the gas-phase ion-pair formation e⁻ + CrO2(NH2)2 → CrO2(NH2)⁻ + NH2⁺ + e⁻
functional: PBE0-D3(BJ)//ωB97X-D3(BJ)
remark: not checked against measurements; the double hybrid and the other functionals disagree; a structure keeps a stray imaginary mode
thermochemical threshold energy at 0 K: 11.44 eV

reduced-density amorphous InGaZnO4 (ρ = 4.75 g cm⁻³), O atom (bonded to 3 In and 1 Zn; 3.35 Å from the defect) at interstitial H (charge -1; as a hydroxyl; nearest metals In at 2.7 Å, In at 2.8 Å, In at 2.8 Å, Ga at 2.8 Å and Ga at 2.9 Å)
functional: HSE06 on r2SCAN geometries
remark: such values missed their lab check; a learned potential made the glass; it may ionize in a larger cell; metals trap two of the electrons, and in HSE06 such forms are almost never as stable as charge +1; includes a lasting rearrangement of the glass; the sign means little, as η is near 1
quadrupole coupling C_Q of ¹⁷O: -1.73 MHz

ZrO2 in the tetragonal P42/nmc structure with Nb replacing 3.12% of the cations and N replacing 1.56% of the anions, σ = 0, single SQS configuration, Zr31NbO63N
functional: DFT-PBEsol
remark: not checked against measurements
calculated band gap (counting any defect levels): 3.44 eV

O vacancy with added 2 H near the interface of HfO2/SiO2 on Si0.75Ge0.25(001) strained to Si, in a-SiO2, 0.1 Å from Si0.75Ge0.25/SiO2 interface 1 at the top Si0.75Ge0.25(001) surface
functional: DFT-HSE06
remark: one site in one model; not checked against measurements
passivation reaction energy (negative if exothermic) exchanging atoms with H2 molecules (Fermi level at mid-gap of Si0.75Ge0.25): -0.11 eV

AlMe3 adsorbed on hydroxylated bixbyite In2O3(111), with 3.4 bridging OH per nm², coverage 0.56 per nm², reacted: split into AlC2H6 (on O) and CH3 (on O), 1 Al-C bond opened
functional: RPBE-D3//r2SCAN+rVV10
remark: not checked against measurements; electrons probably enter the slab's conduction band, so it's sensitive to the cell and method; counts from the monomer, though the vapour can be largely dimers; other products may be lower
reactive adsorption energy from the gas (negative if exothermic): -2.46 eV

alpha-SnO, C_O center
functional: r2SCAN+rVV10
distance from the C atom to its nearest neighbour, Sn (charge -1): 2.16 Å
displacement of the C atom from the lattice site (charge -1): 0.02 Å
distance from the C atom to its nearest neighbour, Sn (charge -2): 2.15 Å
displacement of the C atom from the lattice site (charge -2): 0.01 Å

clean Si(100)-p(2×2) with buckled dimers, surface Si atom (bonded to 3 Si, and to Cl of the adsorbate; 0.4 Å below the adsorbate-free surface's top heavy atom) beside reacted SiCl2 (split into ClSi (on Si) and Cl (on Si)), at a coverage of 0.85/nm²
functional: r2SCAN ΔSCF on r2SCAN+rVV10 geometries
remark: its lab check passed, but had no case like this; other products may be lower
core-level Si 2p3/2 binding energy (from the vacuum level of the adsorbate-free surface, calibrated to one measured line): 105.08 eV
core-level Si 2p3/2 binding-energy shift (relative to the substrate's own line): 0.84 eV
initial-state part of the Si 2p3/2 shift (relative to the substrate's own line): 0.64 eV
final-state (screening) part of the Si 2p3/2 shift (relative to the substrate's own line): 0.20 eV

non-crystalline In–Ga–Zn oxide with [In]:[Ga]:[Zn] = 3:1:2, In atom (bonded to 5 O; 3.98 Å from the defect) at interstitial H (charge -1; as H on metal; nearest metals Zn at 1.8 Å, In at 1.9 Å, Zn at 2.5 Å, In at 2.7 Å and Ga at 3.3 Å)
functional: DFT-r2SCAN
remark: not checked against measurements; a learned potential made the glass; usually not the lowest form at this charge; includes a lasting rearrangement of the glass; without the cell's charged background, about 0.2 eV higher per unit of positive charge; with the core hole its sign may differ
initial-state In 1s binding-energy shift (relative to its element's mean in the defect-free film): 0.28 eV
initial-state In 1s binding-energy shift (relative to the same atom without the defect): -0.05 eV

F2 precursor or reactant on an unpassivated monoclinic ZrO2(-111) surface, coverage 0.75 per nm², reacted: split into 2 × F (on Zr), 1 F-F bond opened
functional: r2SCAN+rVV10
nonlocal dispersion term of the adsorption energy: -0.22 eV

amorphous In-Ga-Zn oxide (In:Ga:Zn = 5:1:3), In atom (bonded to 4 O; 3.60 Å from the defect) at an O vacancy holding one H (charge +1; as H on metal; the missing O was bonded to 1 Ga and 2 Zn; nearest metals Ga at 1.8 Å, Zn at 2.0 Å, Zn at 2.3 Å, Zn at 2.9 Å and Zn at 3.2 Å)
functional: DFT-r2SCAN
remark: not checked against measurements; a learned potential made the glass; without the cell's charged background, about 0.2 eV higher per unit of positive charge; with the core hole its sign may differ
initial-state In 1s binding-energy shift (relative to its element's mean in the defect-free film): 0.37 eV
initial-state In 1s binding-energy shift (relative to the same atom without the defect): 0.06 eV

a-SiO2 with 4.1 surface OH sites per nm², band of the torsion of OH bonded to Si (the higher in wavenumber of 2 such; one mode per cell) at the reacting site after the step O-H* + HfCl4 → O-HfCl3* + HCl, simulation cell of 1.5 nm²
functional: rev-vdW-DF2
remark: not checked against measurements; one small patch, and a learned potential made the glass; the product may have lower forms; less sure, as it couples to atoms that were held
infrared intensity (per cell, field normal to the surface): 27 km/mol

gaseous CuCp(PH3), name: (cyclopentadienyl)(phosphine)copper
functional: binary-encounter-Bethe (BEB) theory on Hartree-Fock orbitals with an ωB97M-V threshold
remark: not checked against measurements; Hartree-Fock's electronic state may differ from DFT's
total electron-impact ionization cross section at 8 eV: 0.264 Å²
total electron-impact ionization cross section at 10 eV: 1.19 Å²
total electron-impact ionization cross section at 12 eV: 2.03 Å²
total electron-impact ionization cross section at 15 eV: 3.42 Å²
total electron-impact ionization cross section at 20 eV: 6.44 Å²
total electron-impact ionization cross section at 30 eV: 11.2 Å²

CuAl2 (space group I4/mcm), interstitial Br, under 1 bar of Br2, if no compound forms
functional: PBEsol on rescaled r2SCAN geometries
remark: not checked against measurements; the small cell strains the interstitial, raising its energy
log10 of the solubility in Br atoms per host atom (100 °C): -36.9
log10 of the solubility in Br atoms per host atom (400 °C): -22.7
log10 of the solubility in Br atoms per host atom (800 °C): -16.1

a-HfO2 slab with 6.7 surface OH per nm², reaction [C5H13O2Si]* + Ru(tmm)(CO)3 → [C5H13O2Si]Ru(tmm)(CO)2* + CO (Ru(tmm)(CO)3 = tricarbonyl(trimethylenemethane)ruthenium) at a full inhibitor layer of trimethoxy(propyl)silane (bound by Si(nPr)(OMe)3 + H* → SiC5H13O2* + CH4O; 2.5 per nm²), less one molecule per cell,, supercell area of 1.19 nm²
functional: ωB97M-V//r2SCAN+rVV10
remark: not checked against measurements; one patch of a glass that a learned potential made
reaction energy (from the separated reactants to the adsorbed products): 0.28 eV
reaction energy (from the separated reactants to the separated products): 0.46 eV

Al-site Si at the commensurate Al3Sc(111)/TiN(111) heterointerface, Ti-terminated on the TiN side, interfacial solute density of one atom per 0.87 nm², 1:4 surface cells in coincidence at 0°, TiN side strained by -3.4% and -3.4%
functional: RPBE
remark: the same calculation in r2SCAN missed its lab check; an idealized interface, with no sites tried inside the TiN; the conductor would break within itself first
Rice-Wang change in the work of separation per solute atom (negative if embrittling) (solute on the Al3Sc fracture surface): -0.16 eV

SiCl2CH2CHCH2_ads → SiClCH2CHCH2_ads + Cl_ads on silicon-terminated CoSi2(111)
functional: harmonic transition-state theory on optB88-vdW//rev-vdW-DF2
remark: the same calculation in rev-vdW-DF2 missed its lab check on barriers
log10 of the forward rate constant in s⁻¹ (200 °C): 8.7
log10 of the forward rate constant in s⁻¹ (300 °C): 9.5
log10 of the forward rate constant in s⁻¹ (400 °C): 10.0
log10 of the backward rate constant in s⁻¹ (300 °C, per site at unit coverages): 11.0

non-crystalline In–Ga–Zn oxide with [In]:[Ga]:[Zn] = 1:1:2, In atom (bonded to 6 O; 4.00 Å from the defect) at an O vacancy holding two H (charge +2; as one H on metal and a hydroxyl; the missing O was bonded to 3 In and 1 Zn; nearest metals Zn at 1.9 Å, In at 2.0 Å, In at 2.3 Å, In at 2.9 Å and Zn at 3.7 Å)
functional: LAK on r2SCAN geometries
remark: such values missed their lab check, which had only other elements; a learned potential made the glass
quadrupole coupling C_Q of ¹¹⁵In: 190 MHz

Si42C10O64 model of amorphous silicon oxycarbide containing 9 at.% carbon and no hydrogen, one HCl molecule
functional: rev-vdW-DF2 on r2SCAN+rVV10 geometries
remark: not checked against measurements; the glass is a bond-switching model; for the intact gas, which may also react with the glass; in some cells the top is approximate, as no saddle converged
barrier to permeation (highest point of the easiest path through the glass, relative to the free gas, median over 5 cells): 0.75 eV
barrier to diffusion (highest point of the easiest path through the glass, relative to the lowest site, median over 5 cells): 1.26 eV

decomposition of chemisorbed or physisorbed Al(C2H5)3Cl to surface-bound Al(C2H5)3 and Cl on Al/Ir-terminated IrAl(110)
functional: r2SCAN+rVV10//rev-vdW-DF2
remark: the same calculation in rev-vdW-DF2 missed its lab check; a bond is so stretched that an adsorbate may be little more than its pieces
activation barrier from the adsorbed reactant: 0.20 eV

amorphous In-Zn oxide (In:Zn = 2:1), O atom (bonded to 2 In and 1 Zn; to 3 In and 1 Zn without the defect; 3.61 Å from the defect) at interstitial H (charge +1; as a hydroxyl; nearest metals Zn at 2.4 Å, In at 2.7 Å, In at 2.7 Å, Zn at 2.8 Å and In at 2.9 Å)
functional: DFT-r2SCAN
remark: such values missed their lab check; a learned potential made the glass; includes a lasting rearrangement of the glass
quadrupole coupling C_Q of ¹⁷O: -2.62 MHz
field-gradient asymmetry η: 0.34

HfCo2Si2 (space group I4/mmm), (111) top surface, current in that plane and perpendicular to [1-10], single crystal with fully diffuse surfaces
functional: r2SCAN + a Boltzmann size-effect model
remark: not checked against measurements; its bulk resistivity comes from a calculation that missed its lab check
square-wire resistivity at 295 K (5 nm wide): 23.0 μΩ cm
square-wire resistivity at 295 K (10 nm wide): 15.5 μΩ cm
square-wire resistivity at 295 K (20 nm wide): 11.7 μΩ cm

amorphous In-Ga-Zn oxide (In:Ga:Zn = 2:3:1), O atom (neighbours In at 2.12 Å (which has 5 O), In at 2.22 Å (5 O), In at 2.24 Å (6 O), In at 2.36 Å (4 O); 3.19 Å from the defect) at an O vacancy (charge +1; the missing O was bonded to 1 In and 2 Ga; nearest metals Ga at 1.8 Å, In at 1.9 Å, Ga at 2.8 Å, Ga at 3.2 Å and Ga at 3.6 Å)
functional: DFT-r2SCAN
remark: not checked against measurements; a learned potential made the glass; this form is never the stable one in HSE06
isotropic ¹⁷O hyperfine coupling: -43.0 MHz
principal ¹⁷O hyperfine value (smallest in size): -31.5 MHz
principal ¹⁷O hyperfine value (middle in size): -31.7 MHz
principal ¹⁷O hyperfine value (largest in size): -65.8 MHz

a-TiO2 slab with 4.1 surface OH per nm², reaction O-[C6H11]* + MoO2Cl2 → O-MoOCl2(O[C6H11])* at a full inhibitor layer of 3-hexyne (bound by hexyne + H* → C6H11*; 2.7 per nm²), 1.46 nm² periodic slab, gas held at 10 Pa
functional: transition-state theory on HSE06-D3(BJ)//r2SCAN+rVV10
remark: not checked against measurements; an unconfirmed saddle; one patch of a glass that a learned potential made; with estimated vibrations
log10 of the rate constant of the reaction from the adsorbed state in s⁻¹ (400 °C): 4.8

clean Ge0.875Sn0.125(001)-(2×1) strained to Ge (−1.9%), reaction AsH3(g) → AsH2* + H* (dissociative adsorption) at the two atoms of one dimer (bare Ge and bare Ge), surface supercell of 2.56 nm²
functional: RPBE//r2SCAN+rVV10
remark: r2SCAN+rVV10 missed its lab check on barriers; one random arrangement of the alloy
activation barrier (from the adsorbed state): 0.74 eV
transition-state energy (relative to the separated reactants): 0.55 eV
reverse barrier: 1.54 eV